Within PBEsol + Landauer transport, the CsCl-type RhAl(110) / 4 atomic planes of rock-salt TiN(001) / CsCl-type RhAl(110) junction (listed from the bottom up, matched at 7:10:7 surface cells, strained by up to 1%, each crystal's close-packed rows turned from the last one's by 9° then 9°) (remark: the same calculation in r2SCAN missed its lab check on sharp joins of pure metals; an idealized interface) is found to have a RA of 6.01 fΩ m², an average electron reflection coefficient of 71.5 % and an areal Landauer conductance of 0.1189 ×10¹⁵ S/m².
fcc-Rh(001)/C/fcc-Rh(001) with an interfacial C areal density of 6.9 nm⁻² (stack order bottom → top, close-packed rows ∥) was studied in PBEsol + Landauer transport (remark: the same calculation in r2SCAN missed its lab check on sharp joins of pure metals; an idealized interface), where its RA equals 0.189 fΩ m², its average electron reflection coefficient equals 30.8 % and its areal Landauer conductance equals 1.629 ×10¹⁵ S/m².
Within LAK + Landauer transport, the Σ57 (445)[1-10] symmetric tilt grain boundary in fcc Ir (remark: the same calculation in r2SCAN missed its lab check) is found to have a RA of 0.415 fΩ m², an average electron reflection coefficient of 43.8 % and an areal Landauer conductance of 1.054 ×10¹⁵ S/m².
Within LAK + Landauer transport, the W-W contact between bcc (110) faces with interfacial Si at 12.3 at/nm² (stack order bottom → top, close-packed rows ∥) (remark: the same calculation in r2SCAN missed its lab check on sharp joins of pure metals; an idealized interface) is found to have a RA of 1.93 fΩ m², an average electron reflection coefficient of 57.3 % and an areal Landauer conductance of 0.2972 ×10¹⁵ S/m².
the a fault with a vector of about [0.7 -0.7 0.5], which began as the antiphase boundary on (1 1 0) with displacement vector 1/2[1 -1 1] in CsCl-type RhAl was studied in PBEsol + Landauer transport (remark: the same calculation in r2SCAN missed its lab check on pure metals' clean boundaries; it slid to another displacement vector as it relaxed), where its RA equals 3.31 fΩ m², its average electron reflection coefficient equals 58.3 % and its areal Landauer conductance equals 0.1762 ×10¹⁵ S/m².
the asymmetric 81° grain boundary (4 -1 -3)/(2 -1 -15) in D023 Al3Zr was studied in LAK + Landauer transport (remark: the same calculation in r2SCAN missed its lab check on pure metals' clean boundaries; a form of nearly equal energy has another resistance), where its RA equals 3.24 fΩ m², its mean electron reflectance with the (4 -1 -3) grain as the incident side equals 60.2 %, its mean electron reflectance with the (2 -1 -15) grain as the incident side equals 50.6 % and its areal Landauer conductance equals 0.1711 ×10¹⁵ S/m².
Within PBEsol + Landauer transport, the (32-54) twin boundary in hcp Ru (remark: the same calculation in r2SCAN missed its lab check) is found to have a RA of 0.628 fΩ m², an average electron reflection coefficient of 50.6 % and an areal Landauer conductance of 0.8061 ×10¹⁵ S/m².
Within LAK + Landauer transport, the bcc Mo(110) / Pnma Ru2Si(010) junction (listed from the bottom up, matched at 11:2 surface cells, strained by up to 0.4%, each crystal's close-packed rows turned from the last one's by 6°) (remark: the same calculation in r2SCAN missed its lab check on sharp joins of pure metals; an idealized interface; may not be converged) is found to have a RA of 1.50 fΩ m², a ⟨R⟩ for electrons impinging from the bottom Mo lead of 65.3 %, a mean backscattering probability for electrons from the upper Ru2Si of 49.7 % and an areal Landauer conductance of 0.3826 ×10¹⁵ S/m².
the hcp Ru(0001)/fcc Rh(111) interface (mean of 3 small samples, listed from the bottom up, strained by up to 0.3%, close-packed rows parallel, with about 50% of the atoms exchanged at random between the two interfacial planes) was studied in r2SCAN + Landauer transport (remark: this method missed its lab check on sharp joins of pure metals; the mixing is imposed, and needn't be stable; it has moments that may be an artifact), where its RA equals 0.319 fΩ m².
the (11-23)[1-100] symmetric tilt grain boundary in AlB2-type TiB2 was studied in r2SCAN + Landauer transport (remark: this method missed its lab check on pure metals' clean boundaries), where its RA equals 5.63 fΩ m², its average electron reflection coefficient equals 64.1 % and its areal Landauer conductance equals 0.1139 ×10¹⁵ S/m².
an hcp Ti(0001) interlayer of 7 atomic planes between fcc Ir(111) leads (layers given from bottom to top, coincidence supercell of 16:13:16 surface cells, strain ≤ 1.8%, close-packed directions rotated by 14° then 14° from one crystal to the next, leads in twin orientation) was studied in PBEsol with spin–orbit coupling + Landauer transport (remark: the same calculation in r2SCAN missed its lab check on sharp joins of pure metals; an idealized interface), where its RA equals 3.63 fΩ m², its average electron reflection coefficient equals 87.1 % and its areal Landauer conductance equals 0.2399 ×10¹⁵ S/m².
the Σ9 (221)[1-10] symmetric tilt grain boundary in fluorite CoSi2 was studied in PBEsol + Landauer transport (remark: the same calculation in r2SCAN missed its lab check on pure metals' clean boundaries), where its RA equals 1.88 fΩ m², its average electron reflection coefficient equals 60.7 % and its areal Landauer conductance equals 0.3223 ×10¹⁵ S/m².